We ran RPBE on rescaled r2SCAN geometries on N trapped at a vacancy of Pd in hexagonal Pd2Si (P-62m) (energetically most favorable Pd site) (remark: not checked against measurements) and found that its log10 of the vacancies per host atom needed to trap half of the N (100 °C) is -7.4, its log10 of the vacancies per host atom needed to trap half of the N (400 °C) is -4.4 and its log10 of the vacancies per host atom needed to trap half of the N (800 °C) is -3.0.
When the reaction O-H* + HfCl4 → O-HfCl3* + HCl at a full inhibitor layer of aniline (bound by aniline + OH* → C6H6N* + H2O; 2.7 per nm²), less one molecule per cell, on amorphous TiO2 with 4.1 OH/nm² (1.46 nm² supercell) is calculated with rev-vdW-DF2//r2SCAN+rVV10 (remark: not checked against measurements; one patch of a glass that a learned potential made), the transition-state energy (relative to the separated reactants) is -1.35 eV, the activation barrier (from the adsorbed state) is 0.72 eV, the shift of the transition-state energy by the inhibitor (inhibited less uninhibited surface, each at its best site) is -0.17 eV, the reaction energy (from the separated reactants to the adsorbed products) is -1.37 eV and the reaction energy (from the separated reactants to the separated products) is -1.06 eV.
When an O atom (bonded to 1 In and 3 Zn; 2.59 Å from the defect) at interstitial H (charge -1; as a hydroxyl; nearest metals Zn at 2.3 Å, Zn at 2.4 Å, Zn at 2.4 Å, Zn at 2.5 Å and In at 2.8 Å) in amorphous ternary oxide containing indium and zinc in a mole ratio of 1 to 5 is calculated with r2SCAN (remark: such values missed their lab check; a learned potential made the glass; it may ionize in a larger cell; metals trap two of the electrons, and in HSE06 such forms are almost never as stable as charge +1), the quadrupole coupling C_Q of ¹⁷O is -1.86 MHz and the field-gradient asymmetry η is 0.28.
We ran transition-state theory on HSE06-D3(BJ)//r2SCAN+rVV10 on the reaction O-H* + Hf(NMe2)4 → O-Hf(NMe2)3* + HNMe2 (Hf(NMe2)4 = tetrakis(dimethylamido)hafnium) at a full inhibitor layer of ethanethiol (bound by EtSH + OH* → C2H5S* + H2O; 3.3 per nm²) on amorphous HfO2 with 6.7 OH/nm² (in-plane cell area 1.19 nm², pressure of the gas 10 Pa) (remark: not checked against measurements; from a constrained structure, not a true saddle; one patch of a glass that a learned potential made; with estimated vibrations) and found that its Arrhenius activation energy of the reaction from the adsorbed state (250 °C) is 0.99 eV, its log10 of the rate constant of the reaction from the adsorbed state in s⁻¹ (250 °C) is 6.0, its log10 of the reverse rate constant in s⁻¹ (250 °C) is 6.0 and its log10 of the reaction probability per collision (250 °C) is -11.7.
When tetragonal (P42/nmc) Hf0.5Zr0.5O2 with Bi on 12.5% of the cation sites and compensating vacancies on 3.12% of the O sites (stress-free, one quasi-random Hf14Zr14Bi4O62 cell) is calculated with HSE06 (remark: not checked against measurements; the tetragonal cell is distorted, and is tetragonal only on average), the shortest edge of the pseudocubic cell is 5.120 Å, the middle edge of the pseudocubic cell is 5.134 Å and the longest edge of the pseudocubic cell is 5.231 Å.
When an isolated pair of neutral C and Sb atoms (lowest electronic state found, head-on collision, by centre-of-mass energy) is calculated with scalar-relativistic PBE0 (remark: not checked against measurements), the distance of closest approach (at 1 eV) is 1.491 Å, the distance of closest approach (at 3 eV) is 1.436 Å, the distance of closest approach (at 10 eV) is 1.310 Å, the distance of closest approach (at 30 eV) is 1.127 Å, the distance of closest approach (at 100 eV) is 0.867 Å and the distance of closest approach (at 300 eV) is 0.642 Å.
We ran PBEsol on the band of the antisymmetric N-H stretch of weakly hydrogen-bonded NH2 bonded to Al (4 modes per cell) at the reacting site after the step N-H* + MoO2Cl2 → N-MoO2Cl* + HCl on AlN(10-10) fully covered with Al–NH2 and N–H groups (one adsorbate per top-layer Al or N) (cell area 0.9 nm²) (remark: not checked against measurements; the product may have lower forms; rough, from few k-points) and found that its infrared intensity (per cell, summed over both in-plane directions) is 290 km/mol.
When polar orthorhombic Hf0.5Zr0.5O2 (space group 29) with cation-site Dy at 12.5% and compensating O vacancies on 3.12% of the O sublattice (fully relaxed (zero stress), one Hf14Zr14Dy4O62 SQS realization, single ferroelectric domain, Voigt axes 1 ∥ long lattice vector and 3 ∥ P counted from fluorite) is calculated with LDA (remark: not checked against measurements), the elastic constant C11 is 353 GPa, the elastic constant C22 is 391 GPa, the elastic constant C33 is 393 GPa, the elastic constant C23 is 142 GPa, the elastic constant C13 is 134 GPa and the elastic constant C12 is 160 GPa.
When the reaction MoCl5 → MoCl4* + Cl* at a full inhibitor layer of benzenethiol (bound by PhSH → C6H5* + S* + ½ H2; 2.0 per nm²) on bare Mo(110) (1.54 nm² cell) is calculated with r2SCAN+rVV10 (remark: not checked against measurements; other bonds change too; the inhibitors move aside, over an unknown barrier), the reaction energy (from the separated reactants to the adsorbed products) is -4.06 eV.
We ran HSE06 on r2SCAN geometries on an O atom (bonded to 1 In, 1 Ga and 1 Zn; 3.24 Å from the defect) at an O vacancy (charge 0; the missing O was bonded to 2 In and 2 Zn; nearest metals In at 1.6 Å, In at 1.9 Å, Zn at 2.4 Å, Zn at 3.1 Å and Ga at 3.6 Å) in amorphous InGaZnO4 of low density (5.53 g/cm³) (remark: such values missed their lab check; a learned potential made the glass; the sign means little, as η is near 1) and found that its quadrupole coupling C_Q of ¹⁷O is -4.07 MHz.
When the point defect W_{i} in monoclinic ordered Sc0.125Al0.875N (Cm) (ordered alloy) is calculated with HSE06 (remark: a lower state may be missing; this method missed its lab check on levels), the emission width at 300 K (hole capture at charge +1) is 0.53 eV.
We ran scalar-relativistic r2SCAN on an isolated O⁰–Si⁰ atom pair (minimum-energy electronic state among those found) and found that its highest occupied orbital energy (0.8 Å apart) is -2.95 eV, its highest occupied orbital energy (0.9 Å apart) is -5.10 eV, its highest occupied orbital energy (1 Å apart) is -6.50 eV, its highest occupied orbital energy (1.1 Å apart) is -7.10 eV, its highest occupied orbital energy (1.2 Å apart) is -7.40 eV and its highest occupied orbital energy (1.3 Å apart) is -7.58 eV.
We ran r2SCAN molecular dynamics on one impact of a neutral 15 eV Ar atom on bare W(110) (incident along the normal, on a line that passes 0.87 Å from W at the top and 0.84 Å from W 2.1 Å below the top, slab at 0 K, depths below the host's highest atom, negative above it) (remark: one trajectory, not a mean) and found that its kinetic energy of the slab (at 1.3 fs) is 0.00 eV, its kinetic energy of the slab (at 8.9 fs) is 0.00 eV, its kinetic energy of the slab (at 16.6 fs) is 0.00 eV, its kinetic energy of the slab (at 24.4 fs) is 0.00 eV, its kinetic energy of the slab (at 32.9 fs) is 0.17 eV and its kinetic energy of the slab (at 37 fs) is 0.98 eV.
When Fd-3m Si_(1−x)B_x with x = 0.781% (3.9×10²⁰ substitutional B atoms per cm³) (without spin-orbit coupling, periodic arrangement of neutral dopant atoms, undoped bulk r2SCAN cell dimensions) is calculated with TASK on r2SCAN geometries (remark: not checked against measurements), the band velocity relative to the undoped band's (corrected for the array's band folding, at the Fermi surface) is 1, the spectral weight kept by the unfolded band (at the Fermi surface) is 99 %, the share of the band on B (at the Fermi surface) is 1.4 % and the share of the band on the replaced atom before doping (at the Fermi surface) is 0.8 %.
We ran ωB97M-V/SMD//B3LYP-D4 on the aqueous cleavage of the Ta-O bond of TaO(OH)2-OTaO(OH)2 (a cluster model of Ta2O5) by acid hydrolysis with H3O⁺ (3 further explicit waters, etchant at 1 mol/L, hydrolysis) (remark: this method missed its lab check; the metal has fewer neighbors than in many solids, so may react far more easily than its film; the metal may hold too few waters; ωB97M-V's barriers on metals are below measured ones; forms with a further bridge, which can be much lower, were left out) and found that its Gibbs energy barrier at 25 °C (largest rise from the reactants or any minimum reached first) is 77.8 kJ/mol and its log10 of the Eyring rate per bond in s⁻¹ (25 °C, 1 mol/L of etchant) is -0.8.
We ran PBE0-D3(BJ)/SMD//B3LYP-D4 with no outer waters and a literature proton hydration energy on the aqueous equilibrium [Co(C2O4)(H2O)4] ⇌ [Co(C2O4)(OH)(H2O)3]⁻ + H⁺ (ligand, in any protonation state: oxalate) (remark: the same calculation in ωB97M-V/SMD missed its lab check; the method's mean absolute error on like measurements is 4.1 log units) and found that its pKa at 25 °C is 13.2.